In2Ga2AlSb5 (space group I-4m2, no. 119), gallium-site zinc (ZnGa), 1-in-6 replacement
functional: DFT-LDA
remark: doubtful: it includes the strain energy of another functional's geometry
substitution energy: 0.45 eV

Cu2CdGeTe4 (space group I-42m, no. 121), copper-site mercury (HgCu), 1-in-8 replacement
functional: r2SCAN meta-GGA
substitution energy: 0.57 eV

Cd2Zn2SSe3 (space group Amm2, no. 38), selenium-site phosphorus (PSe) (site 2 of 2), 1-in-12 replacement
functional: PET-OMat-S (machine-learned potential)
substitution energy: 1.52 eV

Ti5As2S (space group Pbam, no. 55), sulfur-site phosphorus (PS), 1-in-4 replacement
functional: DFT (PBEsol)
substitution energy: 0.32 eV

WO2 (space group Fm-3m, no. 225), tungsten-site indium (InW), 1-in-8 replacement
functional: SCAN+rVV10
substitution energy: -2.34 eV

ScTe2 (space group C2/m, no. 12), scandium-site indium (InSc), 1-in-10 replacement
functional: r2SCAN meta-GGA
remark: doubtful: the cells may differ in a second way, such as a distortion that only some of them made, so their differences needn't come from the stated change
substitution energy: 3.06 eV

cubic BaSi2, silicon-site manganese (MnSi), 1-in-16 replacement
functional: PET-OMat-S (machine-learned potential)
substitution energy: 0.65 eV

AgInTe2 (space group I-42d), Bi substituting for In, 1 in 10
functional: r2SCAN meta-GGA
substitution energy: 1.28 eV